Q: What does a calculation of effective masses (r2SCAN on HSE06's structure, without spin-orbit coupling) give for Zn2Al3Sb3Se2 in R3m?
A: The m_h* along the lightest direction is 0.41 m_e, the separation ΔE between the top valence band and the next lower band at the hole band edge is 0.00 eV, the minimum interband spacing to the next-higher band over near-edge electron states is 0.60 eV, the minimum splitting between the top two valence bands near the VBM is 0.00 eV and the r2SCAN mean effective mass m* of the heavier carrier type is 0.62 m_e.

Task: estimate the DFT (r2SCAN) result for tetragonal F₃Na₁₁Te₄ in No. 107.
Answer: optical dielectric constant 3.82, lowest optical phonon frequency 37 cm-1, frequency of the highest optical mode at the Γ point (LO–TO splitting included) 333 cm-1 and frequency ω for in-phase motion of sodium and its periodic copies 164 cm-1